TaNb3N4 [P-6m2], Hf substituting for Nb, 1 in 9 by PBEsol → lattice constant a 5.882 Å, lattice constant c 2.861 Å, mean distance from the doped site to its 6 nearest neighbours 2.242 Å, change in volume per atom 0.653 %